Computed values

Task: estimate the rVV10 result for C16H6F4N2O2 (P2_1/c) (P = 4 GPa) (remark: doubtful: two programs disagree under rVV10).
Answer: mean electron effective mass 3.96 electron masses

Task: estimate the r²SCAN+D3(BJ) result for C13H10N4O5 (C2) (-1.5% isotropic strain within the (010) plane) (remark: doubtful).
Answer: mean electron effective mass 3.76 electron masses

Q: What does DFT-PBEsol give for Sr3WO6 (Fm-3m) (at 3 GPa)?
A: The mean electron effective mass is 0.74 electron masses.

Q: What does DFT (LDA) give for CB4Cl6O (R3m) (remark: doubtful: the result may have an error that comes from the set-up or the analysis)?
A: The mean electron effective mass is 2.85 electron masses.

Q: What does DFT (LDA) give for C52H46O4 (P-1) (remark: doubtful)?
A: The mean electron effective mass is 6.51 electron masses.

Task: estimate the DFT-PBEsol result for CuBS2 (I-42d) (+1.6% biaxial strain parallel to (100), zero out-of-plane strain).
Answer: mean electron effective mass 0.45 electron masses

Q: What does TASK give for ordered AlP0.2Sb0.8 (I-4) (P = 1.5 GPa) (remark: doubtful)?
A: The mean electron effective mass is 0.32 electron masses.

Task: estimate the r²SCAN+rVV10 result for TiSn2SSe5 (P3m1) (remark: doubtful).
Answer: mean electron effective mass 0.81 electron masses

Q: What does DFT-HSE06 give for CuAgAsO3 (Pc)?
A: The mean electron effective mass is 1.87 electron masses.

Task: estimate the rev-vdW-DF2 result for CuGaSe2 (Ibam).
Answer: mean electron effective mass 0.43 electron masses

Task: estimate the rev-vdW-DF2 result for C2H3AgClN (P21/m) (at 4.5 GPa) (remark: doubtful).
Answer: mean electron effective mass 1.55 electron masses

Task: estimate the SCAN+rVV10 result for Ti3Si2GeN8 (Cm) (P = 10 GPa).
Answer: mean electron effective mass 0.93 electron masses

Task: estimate the DFT-PBEsol result for CuBGe4N4 (P-43m).
Answer: mean electron effective mass 0.45 electron masses

Q: What does DFT-HSE06 give for BaAg2SiO3Se (Cmm2) (+2% biaxial strain in the (100) plane, other dimensions held)?
A: The mean electron effective mass is 0.36 electron masses.

Task: estimate the DFT (LDA) result for Cu3AgCd2Si2S4Te4 (C2) (remark: doubtful: the gap is so narrow that the bands may be inverted).
Answer: mean electron effective mass 0.13 electron masses

Task: estimate the rVV10 result for C10H12N4O5Se (P1) (remark: doubtful: two programs disagree under rVV10).
Answer: mean electron effective mass 6.72 electron masses